Simulation summary

formula & symmetry & case & theory & remark & result \\
\hline
Al3Sc & Pm-3m & randomly placed interstitial H atoms, 2.9 per 100 lattice sites, begun on the site that a learned potential chose & LDA on PBEsol geometries & the interstitials may not be on their most stable site & ΔE per interstitial on starting from the DFT-chosen site rather than the original one -0.07 eV \\
NiSi & Pnma & randomly placed interstitial C atoms, 12.0 per 100 lattice sites, begun on the site that a DFT search chose & GGA-PBEsol & the interstitials may not be on their most stable site; a cell changed shape, which a film might not allow; not fully relaxed & ΔE per interstitial when the relaxation is started instead from the site chosen by a machine-learned potential 0.04 eV \\